Computed values

| Compound | Space group | System | Functional | Remark | Result |
|---|---|---|---|---|---|
| (0001) face of beta-Si3N4 carrying 6.0 OH sites and 6.0 NH sites per nm² | - | band of the bend of OH bonded to Si (mixed with the bend of NH bonded to two Si; motion of the slab's own bonds; 9 modes per cell), lateral cell size 1.5 nm² | PBEsol | such values missed their lab check in r2SCAN+rVV10 | harmonic wavenumber (intensity-weighted mean) 1047 cm-1 |
| molybdenite (molybdenum disulphide) | P6_3/mmc, no. 194 | S vacancy complexed with N substituting for S, 2H polytype, at the measured lattice, charge +1, C3v symmetry, local vibrational mode: the highest of 2, 2-fold degenerate | HSE06 | the structure may be metastable in r2SCAN | harmonic wavenumber 718 cm-1 |
| clean Si(111)-2×2 with adatoms | - | band of the Si-H stretch of SiH bonded to four Si (one mode per cell) at the reacting site after the step SiH4(g) → SiH3* + H* (at an adatom and the nearest rest atom (bare Si and bare Si)), 1.5 nm² cell | r2SCAN+rVV10 | the product may have lower forms | harmonic wavenumber 2119 cm-1; anharmonic wavenumber (Morse estimate) 2035 cm-1; harmonic wavenumber with D in place of H 1526 cm-1 |
| SiO2(101) (α-cristobalite) terminated by 2.4 OH and 2.4 trimethylsilyloxy groups per nm² | - | band of the rock of CH3 bonded to Si (mixed with the antisymmetric Si-C stretch of CH3 bonded to Si; motion of the slab's own bonds; the 3rd highest in wavenumber of 3 such; 12 modes per cell), lateral cell size 1.6 nm² | PBEsol | such values missed their lab check in r2SCAN+rVV10; one of several forms of this termination; less sure, as it couples to atoms that were held | harmonic wavenumber (intensity-weighted mean) 662 cm-1 |
| 4H-SiC | P63mc | Sc on Si's site next to interstitial H, 4H polytype, charge -2, Cs symmetry, local vibrational mode: the 2nd highest of 3 | PBEsol at r2SCAN's lattice | - | harmonic wavenumber (96-site cell, one k-point) 1301 cm-1 |
| gaseous HNCO⁻ | - | doublet, anion of: isocyanic acid | ωB97X-D3(BJ) | the ion is at best metastable | harmonic wavenumber (mode 1 of 6 in ascending order) 620 cm-1; harmonic wavenumber (mode 2 of 6 in ascending order) 669 cm-1; harmonic wavenumber (mode 3 of 6 in ascending order) 1156 cm-1; harmonic wavenumber (mode 4 of 6 in ascending order) 1224 cm-1; harmonic wavenumber (mode 5 of 6 in ascending order) 1745 cm-1; harmonic wavenumber (mode 6 of 6 in ascending order) 3542 cm-1 |
| hafnon (hafnium silicate) | - | H interstitial defect complexed with B substituting for Si, charge 0, C1 symmetry, local vibrational mode: the 2nd highest of 4 | HSE06 at r2SCAN's lattice | its lab check passed, but had no case like this | harmonic wavenumber 1241 cm-1 |
| AlN(10-10), with one OH on each top Al and one H on each top N | - | band of the bend of NH bonded to three Al (10 modes per cell), 0.9 nm² cell | r2SCAN+rVV10 | - | harmonic wavenumber (intensity-weighted mean) 939 cm-1; harmonic wavenumber with D in place of H 716 cm-1 |
| hydroxylated α-Al2O3(0001) surface with 15.3 bridging OH groups per nm² | - | band of the Mo-O stretch of O bonded to Al and Mo (one mode per cell) at the reacting site before the step O-MoF5* + H2O → O-MoF4(OH)* + HF (earlier: MoF6 binds at O-H and loses F as HF), lateral cell size 1.4 nm² | rev-vdW-DF2 | such values missed their lab check in r2SCAN+rVV10 | harmonic wavenumber 831 cm-1 |
| otherwise H-terminated Ge(110) | - | band of the symmetric Ge-H stretch of GeH3 bonded to Ge (one mode per cell) at the reacting site after the step GeH4(g) → GeH3* + H* (at two bonded surface atoms (bare Ge and bare Ge)), lateral cell size 1.4 nm² | rev-vdW-DF2 | the product may have lower forms | harmonic wavenumber 2030 cm-1 |
| hydroxylated (-111) surface of monoclinic ZrO2 with 4.5 bridging OH groups per nm² | - | band of the bend of OH bonded to two Zr (the 3rd highest in wavenumber of 4 such; one mode per cell) at the reacting site after the step O-H* + MoO2Cl2 → O-MoO2Cl* + HCl, lateral cell size 1.3 nm² | r2SCAN+rVV10 | such values missed their lab check in r2SCAN+rVV10; the product may have lower forms | harmonic wavenumber 700 cm-1; harmonic wavenumber with D in place of H 562 cm-1 |
| a-HfO2 with 6.7 surface OH sites per nm² | - | band of the antisymmetric Hf-O stretch of OH bonded to two Hf (one mode per cell), lateral cell size 1.2 nm² | rev-vdW-DF2 | such values missed their lab check in r2SCAN+rVV10; one small patch, and a learned potential made the glass; less sure, as it couples to atoms that were held | harmonic wavenumber 614 cm-1 |
| gaseous LuOF | - | name: fluorooxolutetium | ωB97X-D3(BJ) | - | harmonic wavenumber (mode 1 of 3 in ascending order) 180 cm-1; harmonic wavenumber (mode 2 of 3 in ascending order) 549 cm-1; harmonic wavenumber (mode 3 of 3 in ascending order) 852 cm-1 |
| zinc-blende SiGe | - | B substituting for Ge, an ordered alloy, charge -1, Td symmetry, local vibrational mode: the 2nd highest of 2, 3-fold degenerate, in a phonon gap | r2SCAN | its lab check passed, but had no case like this | harmonic wavenumber 289 cm-1; harmonic wavenumber (64-site cell, one k-point) 289 cm-1; harmonic wavenumber (¹⁰B in place of ¹¹B at the defect's B) 290 cm-1 |
| gaseous CdH2 | - | name: cadmium dihydride | ωB97X-D3(BJ) | - | harmonic wavenumber (mode 1 of 4 in ascending order) 640 cm-1; harmonic wavenumber (mode 2 of 4 in ascending order) 640 cm-1; harmonic wavenumber (mode 3 of 4 in ascending order) 1828 cm-1; harmonic wavenumber (mode 4 of 4 in ascending order) 1857 cm-1 |
| hydroxylated bixbyite In2O3(111) surface with 3.4 bridging OH/nm² | - | band of the bend of OH bonded to two In (one mode per cell) at the reacting site before the step O-H* + SiMe3(NMe2) → O-SiMe3* + HNMe2, lateral cell size 1.8 nm² | rev-vdW-DF2 | such values missed their lab check in r2SCAN+rVV10 | harmonic wavenumber 743 cm-1 |
| one-third dissociated H2S monolayer on zinc-blende ZnS(110) (one molecule per surface Zn, fragments SH and H) | - | band of the bend of SH bonded to three Zn (mixed with the rock of SH2 bonded to Zn; bend of SH bonded to Zn; 5 modes per cell), lateral cell size 1.2 nm² | rev-vdW-DF2 | - | harmonic wavenumber (intensity-weighted mean) 574 cm-1 |
| gaseous Zr(SH)⁻ | - | singlet, rearranged, anion of: (sulfanyl)zirconium | ωB97X-D3(BJ) | - | harmonic wavenumber (mode 1 of 3 in ascending order) 375 cm-1; harmonic wavenumber (mode 2 of 3 in ascending order) 512 cm-1; harmonic wavenumber (mode 3 of 3 in ascending order) 1464 cm-1 |
| cubic Y2O3 | Ia-3 | interstitial H, charge -1, C3 symmetry, local vibrational mode: the 2nd highest of 2 | RPBE at r2SCAN's lattice | - | harmonic wavenumber 971 cm-1 |
| IGZO | P2/m, no. 10 | Zn vacancy complexed with Si substituting for Ga, Ga and Zn ordered in rows, charge -1, C1 symmetry, local vibrational mode: the highest of 4, mainly a stretch of O-Si | PBEsol at r2SCAN's lattice | its lab check passed, but had no case like this | harmonic wavenumber 923 cm-1 |